gas-phase reaction Bi(NH2)3 → Bi(NH2)2 + NH2 | PBE0-D3(BJ) (remark: not checked against measurements) | bond dissociation energy at 298 K (as an enthalpy): 238.9 kJ mol⁻¹ | reaction entropy change at 298 K, 1 bar: 165 J/(mol K)
the gas-phase dissociation IrH(PF3) → Ir(PF3) + H | CCSD(T)//ωB97X-D3(BJ) (remark: not checked against measurements; includes a large, rough spin-orbit shift) | BDE at 0 K: 2.83 eV
gas-phase reaction SiI3OCH3 → SiIOCH3 + I2 | optB88-vdW//PBE0-D3(BJ) (remark: the same calculation in ωB97M-V missed its lab check on main-group barriers; the saddle lies below the separated products) | ΔH‡ at 298 K for one step: 241.2 kJ mol⁻¹
single Cl-for-O substitution in an amorphous oxide with cation composition In:Ga:Zn = 2:1:1, Fermi level at E_c, reference states 1/2 Cl₂ and 1/2 O₂, first shell of the O site before defect formation: Ga 1.87 Å, Zn 2.00 Å, In 2.06 Å, Zn 2.09 Å | r2SCAN meta-GGA (remark: a learned potential made the glass; not checked against measurements; one site in one model; may include the glass's own relaxation) | energy required to form the defect in charge state +1: 2.17 eV
4H-SiC, carbon antisite on the silicon site next to a fluorine-on-carbon substitution, lowest-energy configuration for each charge state | HSE06 hybrid DFT (remark: not checked against measurements) | ε(+1/0) − E_VBM at ΔV/V = -1.5% (hydrostatic): 2.026 eV | ε(+1/0) − E_VBM at ΔV/V = +1.5% (hydrostatic): 2.020 eV | thermodynamic transition level ε(+1/0) relative to the valence band maximum under +2% biaxial strain in the (001) plane: 2.229 eV | Fermi level above E_V at which the stable charge state changes between +1 and 0, for the lowest-energy defect orientation at -1% strain under uniaxial stress along [100]: 1.763 eV | Fermi level above E_V at which the stable charge state changes between +1 and 0, for the lowest-energy defect orientation at +1% strain under uniaxial stress along [100]: 1.981 eV
a-InGaZnO₄, O atom (bonded to 1 In, 1 Ga and 1 Zn; to 1 In, 1 Ga and 2 Zn without the defect; 3.66 Å from the defect) at an O vacancy (charge +2; the missing O was bonded to 1 Ga and 2 Zn; nearest metals Zn at 1.9 Å, Ga at 2.1 Å, Zn at 2.6 Å, Zn at 2.8 Å and Zn at 3.3 Å) | r2SCAN meta-GGA (remark: not checked against measurements; a learned potential made the glass; without the cell's charged background, about 0.2 eV higher per unit of positive charge; with the core hole its sign may differ) | O 1s BE shift (initial state only) vs. mean O BE of the defect-free film: -0.01 eV | defect-induced initial-state shift in the O 1s binding energy of the same atom: -0.91 eV
unimolecular gas-phase decomposition of In(NH₃) to In + NH₃ | ωB97M-V//ωB97X-D3(BJ) (remark: not checked against measurements) | BDE at 0 K: 0.24 eV
amorphous multicomponent oxide with In, Ga and Zn cations in a mole ratio of 1:1:2, Zn atom (bonded to 5 O at 2.00 to 2.27 Å), undefected host, quenched structure no. 4 | HSE06 on r2SCAN geometries (remark: such values missed their lab check; a learned potential made the glass) | zinc-67 quadrupolar coupling C_Q: -13.4 MHz
Ba-doped SrTiO₃ perovskite (3 Ba replacing Sr per 4 f.u.), lowest arrangement found, (110) film clamped to the lattice of SrRuO3, space group Pmm2 | DFT-LDA (remark: not checked against measurements; for one orientation of the dopants) | elastic strain energy relative to the stress-free state: 30.7 meV per formula unit | mean biaxial stress (negative if compressive): -5.9 GPa | biaxial strain (positive = tensile): -1.54 %
(Ga, Lu)-codoped w-AlN with Ga on 12.5% and Lu on 12.5% of cation sites, stress-free, Al₃₆Ga₆Lu₆N₄₈ SQS supercell, one configuration | r2SCAN+rVV10 | mean Z*_⊥(Al), perpendicular to c: 2.58 e | mean c-axis Born effective charge of Al: 2.71 e | mean Z*_⊥(Lu), perpendicular to c: 2.81 e | mean c-axis Born effective charge of Lu: 3.04 e | mean Z*_⊥(Ga), perpendicular to c: 2.59 e | mean c-axis Born effective charge of Ga: 2.79 e
the Σ5 (110)/(7-10)[001] asymmetric tilt grain boundary in diamond-cubic Si | HSE06 hybrid DFT (remark: from thin grains and few k-points, so it can be tenths of an eV off) | theoretical band gap E_g: 1.31 eV | energy of the highest occupied state relative to the bulk valence-band top: -0.07 eV | lowest unoccupied level with respect to the bulk conduction band bottom: 0.12 eV
ZnLi₂Si in P6₃/mmc, DFT-r2SCAN optimised crystal structure | HSE06 + Boltzmann transport with a constant mean free path (remark: the same calculation in r2SCAN missed its lab check; so anisotropic that a polycrystal's value can lie far from the mean) | effective carrier density derived from the magnitude of the averaged Hall coefficient at 295 K: 0.956 ×10²² cm⁻³ | Hall mobility at 295 K divided by the mean free path in nm: 1.34 cm²/Vs
an O vacancy near the interface of amorphous SiO2 on monolayer MoS2, 1.8 Å into the amorphous SiO2 from interface 1, at a site bonded to 2 Si | HSE06+D3(BJ) (remark: one site in one model) | M_tot (spin) for charge state 0: 0.00 μB | shortest Si···Si separation across the vacancy, charge state 0: 2.35 Å
amorphous WO₃ with 4.1 × 10¹⁴ OH/cm² (model of W native oxide), MoO2Cl2 adsorbed on a full inhibitor layer of (dimethylamino)trimethylsilane (bound by SiMe3(NMe2) + H* → SiC3H9* + C2H7N; 2.7 per nm²), less one molecule per cell,, cell footprint 1.46 nm², gas pressure set to 10 Pa | transition-state theory on rev-vdW-DF2//r2SCAN+rVV10 (remark: not checked against measurements; one patch of a glass that a learned potential made; with estimated vibrations) | log10 θ_eq of the intact molecule at 400 °C, neglecting reactions: -9.5
SiHCl₂(ads) → SiCl₂(ads) + H(ads) on C54-TiSi₂(131) (Si/Ti termination, a < b < c) | harmonic transition-state theory on r2SCAN+rVV10//rev-vdW-DF2 (remark: the same calculation in rev-vdW-DF2 missed its lab check on barriers; the barrier may be too low, as DFT didn't follow the whole path) | log10 k_fwd (s⁻¹) at 200 °C: 6.3 | log10 k_fwd (s⁻¹) at 300 °C: 7.6 | log10 k_fwd (s⁻¹) at 400 °C: 8.4 | log10(k_rev/s⁻¹) at 300 °C, per site at unit coverages: 3.2
the reaction Ir(acac)(CO)2(g) + 1/2 chd(g) → Ir(s) + Hacac(g) + 1/2 C6H6(g) + 2 CO(g), Hacac: acetylacetone (enol), acac: acetylacetonate, chd: 1,3-cyclohexadiene | CCSD(T) with measured sublimation enthalpies | reaction enthalpy ΔH at T = 298 K: 0.67 eV
rock-salt TaC in Fm-3m, r2SCAN structure | r2SCAN + Boltzmann transport with a constant relaxation time (remark: this method missed its lab check on Hall coefficients for a constant mean free path) | low-field ordinary Hall constant at 295 K (positive if hole-like): -1.03 ×10⁻¹⁰ m³/C
single gas-phase pair of neutral Si and Se atoms, lowest electronic state found, unrestricted calculation | scalar-relativistic r2SCAN | net unpaired electron count at an internuclear distance of 0.5 Å: 2 | net unpaired electron count at an internuclear distance of 0.6 Å: 2 | net unpaired electron count at an internuclear distance of 0.7 Å: 0.00 | net unpaired electron count at an internuclear distance of 0.8 Å: 0.00 | net unpaired electron count at an internuclear distance of 0.9 Å: 0.00 | net unpaired electron count at an internuclear distance of 1 Å: 0.00
Cu(100) slab with a single Ga-for-Cu substitution at 1.8 Å depth | rev-vdW-DF2 | signed vertical distance of Ga above the clean slab's top atoms: -1.71 Å | shift of Ga from its lattice site: 0.04 Å | distance from the gallium atom to its nearest copper neighbor: 2.54 Å | Bader charge on Ga: 0.30 e | maximum host-atom displacement Δr_max: 0.07 Å
*SiBr₂CH₃ → *CH₃ + *SiBr₂ on the Si-terminated (101̄2) facet of TaSi₂ | RPBE//rev-vdW-DF2 (remark: not checked against measurements) | ΔE_r (each adsorbed species calculated separately): 0.19 eV
half-Heusler NiMgSb | r2SCAN + spin-orbit coupling + Boltzmann transport (remark: the same calculation in r2SCAN missed its lab check) | phonon-limited electrical resistivity at 295 K: 8.92 uOhm cm | phonon-limited electrical resistivity at 373 K: 11.5 uOhm cm | phonon-limited electrical resistivity at 673 K: 20.8 uOhm cm
GaAs in F4̄3m, ordered alloy with C substituting for 1 of 8 Ga atoms, neutral Ga₇CAs₈ supercell, space group F4̄3m, uniaxial tension along [111], all other stress components relaxed | r2SCAN meta-GGA (remark: run without spin, though a magnetic state lies lower at the highest stress) | length of the most stretched C–As bond at 10% tensile strain: 3.082 Å | length of the most stretched C–As bond at 10.6% tensile strain: 3.207 Å | length of the most stretched C–As bond at 11.2% tensile strain: 3.337 Å
the aqueous cleavage of the Si-Sb bond of SiH2(OH)-SbH2 (a cluster model of antimony-doped silicon) by OH⁻, 3 further explicit waters, etchant at 1 mol/L, associative path | DLPNO-CCSD(T)/CBS//B3LYP-D4 plus ωB97M-V/SMD solvation (remark: this method missed its lab check; in ωB97M-V/SMD it lies below a neighboring minimum, so is no barrier from that side) | Gibbs energy of the Si–Sb cleavage transition state (TS2) at 25 °C measured from the reactants at infinite separation: -5.8 kJ mol⁻¹
amorphous In-Ga-Zn oxide (In:Ga:Zn = 1:3:6), O atom (bonded to 2 In and 2 Zn; to 2 In and 1 Zn without the defect; 3.47 Å from the defect) at interstitial H (charge +1; as a hydroxyl; nearest metals Ga at 2.3 Å, Zn at 2.5 Å, In at 2.6 Å, In at 2.9 Å and Ga at 2.9 Å) | r2SCAN meta-GGA (remark: such values missed their lab check; a learned potential made the glass) | ¹⁷O C_Q: -2.74 MHz | asymmetry parameter η of the electric field gradient tensor: 0.65
5-layer MoS₂ slab with the stacking sequence AbA-BaB-AcA-BaB-AbA, registry given bottom first, anions in caps | r2SCAN+rVV10 (remark: not checked against measurements) | mean electrostatic potential at the atomic positions in layer 5 referenced to that in layer 4 (bottom layer counted first): -7.7 mV | electron transfer into layer 5 from the underlying layer 4: 0.10 ×10¹² cm⁻²
NaCl-type GaN with 16.7% Mg and 16.7% Ti substitution on the cation sublattice, stress-free, Ga₃₂Mg₈Ti₈N₄₈ SQS supercell, one configuration | DFT-LDA (remark: not checked against measurements) | a: 4.203 Å
gas-phase reaction Mo((CH3)3CN)2(N(CH3)2)2 → Mo((CH3)3CN)2(CH3NCH2) + HN(CH3)2 | transition-state theory on r2SCAN-D4//PBE0-D3(BJ) with Lindemann falloff (remark: the same calculation in ωB97M-V missed its lab check on main-group rates; the saddle lies below the separated products) | log10 k(T, p) in s⁻¹ for T = 300 °C, p = 100 Pa, bath gas N₂: -2.1
the gas-phase protolysis Ga(CH3)3 + HCl → Ga(CH3)2Cl + CH4 | transition-state theory with Eckart tunneling on CCSD(T)//ωB97X-D3(BJ) (remark: the same calculation in ωB97M-V missed its lab check on rates; its basis overbinds saddles with such heavy atoms, so the barrier is probably too low) | log10(k_∞/cm³ molecule⁻¹ s⁻¹) at 100 °C: -16.3 | log10(k_∞/cm³ molecule⁻¹ s⁻¹) at 200 °C: -15.6 | log10(k_∞/cm³ molecule⁻¹ s⁻¹) at 300 °C: -15.0 | log10(k_∞/cm³ molecule⁻¹ s⁻¹) at 400 °C: -14.7
ZrO₂(1̄11) (monoclinic, fluorinated surface, 18.0 F/nm²), ligand transfer F* + AlCl(CH3)2 → Cl* + AlF(CH3)2, which hands Cl to a top Zr atom (originally bonded to 5 F and 3 O), surface area of 1.33 nm² per cell | rev-vdW-DF2//r2SCAN+rVV10 (remark: not checked against measurements; the starting site has a lower form; the surface is metastable, as it has a lower form) | binding energy of the reactant on the surface before reaction (negative if bound): -1.19 eV | energy of the adsorbed product state with respect to the separated reactants: -1.11 eV | energy change of reaction at infinite separation of reactants and products, using the lowest-energy form of the surface found: 0.16 eV
adsorbed MoF₆ on the Si₀.₅Ge₀.₅(100)-2×1 surface with singly Cl-terminated dimers (one Cl per dimer atom), molecular adsorption, coverage 0.82 nm⁻² | r2SCAN+rVV10 (remark: the gap nearly closes, so it's sensitive to the cell and method; one random arrangement of the alloy) | shortest nonbonded Mo···Cl distance between adsorbate Mo and surface Cl: 3.96 Å | largest Mo-F bond length change, adsorbed minus free molecule: 0.008 Å
Al₀.₆₇Sc₀.₃₃N (wurtzite, anion-site occupancy: C 4.17%, O 4.17%), zero stress, single Al₃₂Sc₁₆C₂N₄₄O₂ SQS, monodomain state | DFT (PBEsol) (remark: not checked against measurements) | C11: 293 GPa | C12: 153 GPa | C13: 129 GPa | C33: 186 GPa | C44: 99 GPa
gaseous Cr(C2H4)(CO)5 | ωB97M-V//PBE0-D3(BJ) | ground-state 2S+1: 1